First-principles data

## W6PtCu in Pm-3
revPBE results
density of states within about 0.2 eV of the Fermi level: 0.878 states/eV per atom

## ordered TaAs0.5P0.5 in Imm2
rSCAN results
density of states within about 0.2 eV of the Fermi level: 0.123 states/eV per atom

## epsilon-Ti2N in P42/mnm
DFT (LDA) results
density of states within about 0.2 eV of the Fermi level: 0.481 states/eV per atom

## PtCo3SiS2 in R-3m, at a pressure of 20 GPa
RPBE results
density of states within about 0.2 eV of the Fermi level: 0.904 states/eV per atom
spin polarisation near the Fermi level: 7.54 %
largest spin moment on one atom: 0.368 μB

## WTaSe2Te2 in P-6m2, +0.8% [1-100] uniaxial strain
optB86b-vdW results
density of states within about 0.2 eV of the Fermi level: 0.556 states/eV per atom
energy relative to the unstrained cell: 0.654 meV/atom
uniaxial stress, positive in tension: 1.064 GPa

## CaO3 in Pmm2
DFT-PBEsol results
density of states within about 0.2 eV of the Fermi level: 0.272 states/eV per atom
mean Fermi velocity: 5.667 10⁵ m/s

## ordered In0.5Al0.5Bi in R-3m
AM05 results
density of states within about 0.2 eV of the Fermi level: 0.613 states/eV per atom
mean Fermi velocity: 8.151 10⁵ m/s

## ruthenium tetraboride in Pnnm, at a pressure of 2 GPa
DFT-PBEsol results
density of states within about 0.2 eV of the Fermi level: 0.245 states/eV per atom

## Ge6O in P-31m, at a pressure of 5 GPa
DFT-r2SCAN results
remark: doubtful: the k-mesh, or the interpolation on it, may be too coarse
density of states within about 0.2 eV of the Fermi level: 0.440 states/eV per atom

## SnWSe4 in P2/m
r2SCAN+rVV10 results
density of states within about 0.2 eV of the Fermi level: 0.337 states/eV per atom

## TaCoMo in P3m1
RPBE results
density of states within about 0.2 eV of the Fermi level: 1.025 states/eV per atom
mean Fermi velocity: 3.353 10⁵ m/s
spin polarisation near the Fermi level: -2.59 %
largest spin moment on one atom: 1.618 μB

## TeMoO6 in P4/mmm
DFT-PBE results
remark: doubtful
density of states within about 0.2 eV of the Fermi level: 0.052 states/eV per atom

## CoSbO4 in I-4m2
DFT-PBEsol results
density of states within about 0.2 eV of the Fermi level: 0.375 states/eV per atom
spin polarisation near the Fermi level: -54.49 %

## AlFe2Si in Fm-3m
DFT-PBE results
density of states within about 0.2 eV of the Fermi level: 0.766 states/eV per atom
mean Fermi velocity: 3.242 10⁵ m/s

## K4PbP2 in R-3m
DFT-PBEsol results
density of states within about 0.2 eV of the Fermi level: 0.936 states/eV per atom
shear modulus (Hill average): 7.67 GPa
Young's modulus (Hill average): 19.56 GPa
elastic constant C11: 27.66 GPa
elastic constant C12: 10.68 GPa
elastic constant C13: 7.72 GPa

## Ta2PdCoSi4 in Pm, at a pressure of 3 GPa
optB88-vdW results
density of states within about 0.2 eV of the Fermi level: 0.487 states/eV per atom

## Ni2GaSb in Pmn21
DFT-PBEsol results
density of states within about 0.2 eV of the Fermi level: 0.316 states/eV per atom

## NiAuSn6Bi2 in C2, biaxially strained by -2.25% in the (010) plane
r2SCAN+rVV10 results
density of states within about 0.2 eV of the Fermi level: 0.405 states/eV per atom

## Fe3CoPd3 in Cm, same cell size and shape as Fe3CoNi3
DFT-PBEsol results
density of states within about 0.2 eV of the Fermi level: 1.199 states/eV per atom
spin polarisation near the Fermi level: -0.55 %
largest spin moment on one atom: 2.354 μB

## TaNbCN in P3m1, +1.2% [0001] uniaxial strain
RPBE results
density of states within about 0.2 eV of the Fermi level: 0.529 states/eV per atom
mean Fermi velocity: 3.696 10⁵ m/s

## phi-AgIn2 in I4/mcm, +0.8% biaxial strain in the (001) plane
DFT-r2SCAN results
remark: doubtful: the k-mesh, or the interpolation on it, may be too coarse
density of states within about 0.2 eV of the Fermi level: 0.389 states/eV per atom
energy relative to the unstrained cell: 1.068 meV/atom
mean in-plane stress, positive in tension: 0.613 GPa

## TiVSiGe in Pmm2
DFT-PBE results
density of states within about 0.2 eV of the Fermi level: 0.597 states/eV per atom

## Ba2RuNbO6 in P4/mmm, +1% [110] uniaxial strain
DFT (LDA) results
density of states within about 0.2 eV of the Fermi level: 0.423 states/eV per atom
spin polarisation near the Fermi level: -4.89 %
largest spin moment on one atom: 0.361 μB

## TaNb3C2N2 in Cm, -1% [010] uniaxial strain
DFT (LDA) results
density of states within about 0.2 eV of the Fermi level: 0.425 states/eV per atom
energy relative to the unstrained cell: 0.565 meV/atom
uniaxial stress, positive in tension: -1.502 GPa

## PtCuAl in I4mm
DFT-PBE results
density of states within about 0.2 eV of the Fermi level: 0.357 states/eV per atom
mean Fermi velocity: 8.537 10⁵ m/s

## Sn2STe3 in P3m1
DFT (LDA) results
density of states within about 0.2 eV of the Fermi level: 0.543 states/eV per atom

## RhCo in P-6m2
DFT-PBE results
remark: doubtful
density of states within about 0.2 eV of the Fermi level: 1.139 states/eV per atom

## NaGa4 in I4/mmm, biaxially strained by -3.6% in the (001) plane
DFT (LDA) results
density of states within about 0.2 eV of the Fermi level: 0.198 states/eV per atom

## FeCo3 in P4/mmm
revPBE results
density of states within about 0.2 eV of the Fermi level: 1.029 states/eV per atom
mean Fermi velocity: 3.234 10⁵ m/s
spin polarisation near the Fermi level: -60.36 %
largest spin moment on one atom: 2.422 μB

## LiBe2Ge2 in P4/nmm
WC results
remark: doubtful
density of states within about 0.2 eV of the Fermi level: 0.225 states/eV per atom

## SnGeSi in P3m1, -3% uniaxial strain along [11-20], other dimensions held
PBE+D3(BJ) results
density of states within about 0.2 eV of the Fermi level: 0.047 states/eV per atom
energy relative to the unstrained cell: 8.213 meV/atom
uniaxial stress, positive in tension: -3.464 GPa

## YSc2InAs4 in I4/mmm
DFT-r2SCAN results
density of states within about 0.2 eV of the Fermi level: 0.097 states/eV per atom
shear modulus (Hill average): 47.63 GPa
Young's modulus (Hill average): 120.0 GPa
elastic constant C11: 172.9 GPa
elastic constant C12: 38.37 GPa
elastic constant C13: 43.05 GPa